Computed values

monoclinic Co$_{8}$Pt$_{3}$ in C2/m
functional: DFT-r2SCAN
Fermi-level density of states g(E$_{F}$) in the presence of SOC: 0.83 per eV per atom
atomisation energy per atom including spin-orbit effects: 4.83 eV per atom

Rh3Ir2Zn in P4/mmm
functional: DFT-r2SCAN
Fermi-level density of states g(E$_{F}$) in the presence of SOC: 1.04 per eV per atom
atomisation energy per atom including spin-orbit effects: 5.14 eV per atom